1. lead zirconium titanium oxide (Pb2ZrTiO6) [I4/m]: r2SCAN+rVV10 hole mass (harmonic mean over directions) 0.663 m_e
2. Ga3PAs2 [P3m1]: AM05 mean electron effective mass 0.19 m_e
3. copper cadmium tin oxide (Cu2CdSnO4) [P312]: PBEsol formation energy -1.0 eV/atom
4. Sn2Ge2Se5S3, atomically thin sheet, under an in-plane biaxial strain of -2.4%: PBE (remark: doubtful) ionization energy 5.6 eV
5. ordered Mg0.5Zn0.5O [P4/mmm], +1.5% biaxial (001) strain at constant perpendicular cell length: WC calculated band gap 1.3 eV; vs observed: Mg0.5Zn0.5O (alloy): band gap = 4.5 eV (film, metastable solid solution)
6. BaSrZr2O6 [Amm2], +1% biaxial strain in the (001) plane, other dimensions held: rigid-ion Morse (force field) (remark: doubtful) energy relative to the unstrained cell 3.749 meV/atom, mean in-plane stress, positive in tension 4.012 GPa
7. SrAl2HfO6 [I-42m]: LDA calculated band gap 3.2 eV
8. Mg3Zn2O5 [C2/m], +1.6% biaxial strain in the (001) plane, other dimensions held: PBE+D4 mean electron effective mass 0.26 m_e